Calculated properties

formula; space group; case; functional; calculated largest energy gap near the Fermi level [eV]; calculated E_LUMO − E_HOMO [eV]; total spin magnetic moment of the cell [μB]; maximum spin magnetic moment on a single atom [μB]
monoclinic In2GaAl3N6; Pm, #6; Si replacing N (Si_N) (site 2 of 6), 4.17% Si doping; revPBE0; 1.758; 1.758; 1; 0.224